DFT results

Compound; Symmetry; Case; lab value; Theory; Remark; Result
Bi3NbO7; #20; interstitial lithium atom; -; the study of a defect (r2SCAN, against HSE06's band edges, with one trapped carrier's self-interaction removed); -; "ΔH_f of the defect at E_F = E_VBM + E_g/2 in its most favorable growth limit 0.55 eV; interstitial E_f at E_F = E_g/2 (elemental chemical potential) -1.94 eV"
TaMoN; #129; -; -; r2SCAN; -; "elongation of the Wulff shape 1; flatness of the Wulff polyhedron 1.744; proportion of the equilibrium particle surface occupied by the dominant facet type 47 %; Wulff-shape surface energy Σγ_hkl A_hkl/ΣA_hkl 2.10 J/m2; energy of formation for a particle 5 nanometres in size -0.649 eV/atom; Wulff crystal sphericity 0.82"
FeGa2(PO4)3; C2; -; -; r2SCAN+U; -; "ρ_calc 3.37 g/cc; energy above the convex hull of competing phases 6 meV per atom"
Y3ZrN4; #65; -; -; r2SCAN+rVV10; -; heat of formation -2.0 eV/atom
ordered HgSn0.5Si0.5P2; #82; -; -; the study of doping limits (r2SCAN+rVV10, against HSE06's band edges); -; "n-type Fermi-level limit below E_C -0.11 eV; p-type doping limit above the VBM 0.39 eV"
SrHf3N4; #166; (01-18)-oriented surface; -; r2SCAN; -; surface energy per unit area 1.3 J/m2
FePt4; #87; (121)-oriented surface; -; RPBE; -; "RPBE adsorption energy of O 1.09 eV; RPBE adsorption energy of C 2.13 eV; RPBE adsorption energy difference E_ads(C) − E_ads(O) 1.041 eV"
Er2MgSe4; #227; interstitial hydrogen atom; -; the study of a defect (r2SCAN+rVV10, against HSE06's band edges); -; "ΔE_form(H_i, q = +1) at the VBM 0.48 eV; ΔH_f of the defect at E_F = E_VBM + E_g/2 in its most favorable growth limit 1.57 eV"
CaMg12Cd3Te16; I-43m; -; -; HSEsol; -; heat of formation -1.0 eV/atom
ordered In0.875Al0.125P; #216; -; -; r2SCAN+rVV10; -; magnetic moment 0.0 Bohr magnetons per atom
NiZnSn; F-43m; -; -; r2SCAN; -; magnetic moment 0.0 Bohr magnetons per atom
Dy3Y2S7; #12; -; -; r2SCAN; 4f moments left out; magnetic moment 0.0 Bohr magnetons per atom
ZnTiNb2O8; #15; -; -; HSE06; -; calculated smallest direct gap 4.58 eV
Ir3Si2; #164; dilute solid solution of chromium; -; r2SCAN; -; "ΔH_sol(Cr) 0.19 eV; solution energy of Cr at the solubility limit 0.84 eV; change in crystal volume on incorporating a single chromium impurity 1.8 Å³"
Y8Si11; Imm2; -; -; r2SCAN; -; bulk modulus B_0 91 GPa
Mg5Nb4O15; P-3c1; -; -; HSE06; -; "calculated smallest direct gap 3.88 eV; bandgap calculated with spin–orbit coupling (SOC) 3.81 eV"
C40 NbSi2; P6222; -; density 5.7 g/cm³ (X-ray); r2SCAN; -; "ρ_calc 5.67 g/cc; cohesive energy 5.79 eV/atom; electronic density of states at the Fermi level N(E_F) 0.34 per eV per atom"
Ag2GeTe2Se; #36; -; -; r2SCAN+rVV10; -; bulk modulus B_0 48 GPa
Sc6Se2S3; C2/m; -; -; r2SCAN+rVV10; -; "elongation of the Wulff shape 1.01; flatness of the Wulff polyhedron 1; Wulff-shape surface energy Σγ_hkl A_hkl/ΣA_hkl 0.792 J/m2; energy of formation for a particle 5 nanometres in size -1.687 eV/atom"
HoTl; Pm-3m; (110) surface; -; r2SCAN; -; workfunction 3.7 eV
Sr4PtO6; #167; -; -; DD-r2SCANH with spin-orbit coupling; -; calculated band gap 4.8 eV
1T-niobium disulfide; -; -; -; r2SCAN; -; "shear modulus 24 GPa; E 59 GPa"
MgZrN2; #141; -; -; HSE06 (on a learned potential's structures, which DFT didn't relax again where its forces were small, with any size correction from that potential's own relaxations, and in HSE06's lattice); -; copper interstitial migration energy along the most favorable pathway (HSE06) 0.838 eV
GdBr2Cl; #12; -; -; r2SCAN+rVV10; -; bulk modulus B_0 11 GPa
Hf5GaSn3; P63/mcm; -; -; r2SCAN; -; heat of formation -0.5 eV/atom
Sc6Cu2O; #14; (11-1)-oriented surface; -; r2SCAN; -; surface energy per unit area 1.6 J/m2
Sc5Si3; P63/mcm; interstitial N; -; r2SCAN; -; "binding energy for single-N insertion 3.74 eV; V(host + one N atom) − V(host) -2.4 Å³; ΔM_tot of the cell on adding one N atom 0.00 μB"
KHS2O7 (potassium hydrogen disulfate); #14; -; -; HSE06; -; calculated smallest direct gap 7.61 eV
rutile tin dioxide; -; -; formation enthalpy -580.7 kJ/mol (tetragonal, 298 K); HSE06+D3; -; heat of formation -1.8 eV/atom
ordered Ga0.75Al0.25As; #121; -; -; r2SCAN; -; "shear modulus 47 GPa; E 116 GPa"
1T-hafnium ditelluride; #164; -; -; r2SCAN+rVV10; -; heat of formation -1.0 eV/atom
zinc-blende cadmium sulfide; #216; -; -; the study of doping limits (r2SCAN+rVV10, against HSE06's band edges); -; "p-type doping limit above the VBM -0.08 eV; n-type Fermi-level limit below E_C -0.87 eV"